Crystal, Space group, Case, Functional, Remark, Result, expt.
Sn4TeS7, P3m1, +3% biaxial strain parallel to (0001), HISS, doubtful, direction-averaged hole mass mh (harmonic mean) 0.577 m0, -
ZnSb2O6, P-31m, -, LDA, doubtful, direction-averaged hole mass mh (harmonic mean) 3.073 m0, -
SrSnO3, Imma, +2% biaxial strain parallel to (100), PBEsol, doubtful, direction-averaged hole mass mh (harmonic mean) 1.608 m0, -
Ge2H4O2SSe, Pc, P = 2 GPa, rVV10, -, direction-averaged hole mass mh (harmonic mean) 0.981 m0, -
NaBaHgBi, F-43m, "+1.5% biaxial strain in the (111) plane, other dimensions held", r2SCAN, doubtful, direction-averaged hole mass mh (harmonic mean) 1.117 m0, -
Mg2Zn2TeS3, Cm, -, GLLB-SC, doubtful, direction-averaged hole mass mh (harmonic mean) 0.461 m0, -
Au2ZnSiS3Te, Cm, same cell size and shape as Au2CdSiS3Te, PBEsol, doubtful: the gap is so narrow that the bands may be inverted, direction-averaged hole mass mh (harmonic mean) 0.402 m0, -
CsNa4Cl5, Immm, -, PBEsol, doubtful, direction-averaged hole mass mh (harmonic mean) 0.984 m0, -
Cu2BiSbS2Cl4, Amm2, -, AM05, doubtful, direction-averaged hole mass mh (harmonic mean) 1.290 m0, -
C3H12BN, R3m, P = 3 GPa, SCAN+rVV10, -, direction-averaged hole mass mh (harmonic mean) 2.395 m0, -
C2H6Hg2O6S2, C2/c, P = 4.5 GPa, MS0, doubtful, direction-averaged hole mass mh (harmonic mean) 1.923 m0, -
Li2BaSiO4, I-42m, -1% biaxial strain parallel to (100), r2SCAN, doubtful, direction-averaged hole mass mh (harmonic mean) 1.224 m0, -
C30H12O4, P-1, P = 8 GPa, r²SCAN+rVV10, -, direction-averaged hole mass mh (harmonic mean) 0.886 m0, -
Lu2O3, Cmcm, -, r2SCAN, -, direction-averaged hole mass mh (harmonic mean) 1.135 m0, -
C6H12, P21/c, -, r²SCAN+D3(BJ), doubtful, direction-averaged hole mass mh (harmonic mean) 2.542 m0, -
ZrSnSe2S2, P-4, P = 3 GPa, LDA, doubtful, direction-averaged hole mass mh (harmonic mean) 1.049 m0, -
NiO, R-3m, "ε_[1-100] = +1.5%, uniaxial", HSE06, doubtful, direction-averaged hole mass mh (harmonic mean) 0.892 m0, "unstrained NiO (rocksalt, Fm-3m): hole mass = 6 m_e"
C20H19NO4, P-1, -1.2% biaxial strain parallel to (010), TASK, doubtful, direction-averaged hole mass mh (harmonic mean) 4.629 m0, -
Rb2TeBr2Cl2I2, C2/m, -4.5% axial strain along [010] at fixed cross-section, r2SCAN, -, direction-averaged hole mass mh (harmonic mean) 1.024 m0; total energy per atom referenced to zero strain 5.371 meV per atom; tension-positive uniaxial stress -0.995 GPa, -
CdGeO3, R-3c, at 10 GPa, PBEsol, -, direction-averaged hole mass mh (harmonic mean) 1.871 m0, -
CaAg2SnS4, I222, -, r2SCAN, -, direction-averaged hole mass mh (harmonic mean) 0.449 m0, -
GaSbSe, Cm, at 4 GPa, rev-vdW-DF2, -, direction-averaged hole mass mh (harmonic mean) 0.418 m0, -
LiCd2InSe4, I-42m, -1.5% biaxial strain parallel to (001), PBEsol, -, direction-averaged hole mass mh (harmonic mean) 0.289 m0; total energy per atom referenced to zero strain 1.501 meV per atom; average in-plane stress (σxx + σyy)/2 (tensile > 0) -0.581 GPa, -
MgSiAsP, P1, "P1-ordered, unlike-pair fraction 58%", LDA, -, direction-averaged hole mass mh (harmonic mean) 0.276 m0, -